At the GGA-PBEsol level, TiCoAl (space group I4mm) (-1.5% [001] uniaxial strain, lateral dimensions fixed) shows a phonon contribution to the basal-plane electrical resistivity at room temperature of 44.04 micro-ohm cm, a phonon contribution to the c-axis resistivity at room temperature of 33.03 micro-ohm cm, an EPC constant λ of 0.477 and an electron MFP at room temperature of 3.697 nm.